compound & case & theory & remark & log₁₀ of the rate of crossing the barrier from the gas, per free site, in s⁻¹, at p = 1 Torr and T = 300 °C & log₁₀ of the rate of crossing the barrier from the gas, per free site, in s⁻¹, at p = 1 Torr and T = 400 °C \\
\hline
α-cristobalite SiO₂(101) terminated by 4.9 non-geminal single silanol groups per nm² & reaction O-W(NtBu)2(NMe2)* + O3 → O-W(NtBu)2(NMeCH2-OOOH)* (oxidant's insertion; following O-H* + W(NtBu)2(NMe2)2 → O-W(NtBu)2(NMe2)* + HNMe2; the grafted W is bonded to one O of the surface), cell cross-section 1.63 nm² parallel to the surface & transition-state theory on r2SCAN+rVV10 & not checked against measurements; a higher saddle may lie on the way; a lower path may exist; one determinant describes ozone poorly & 4.7 & 4.3 \\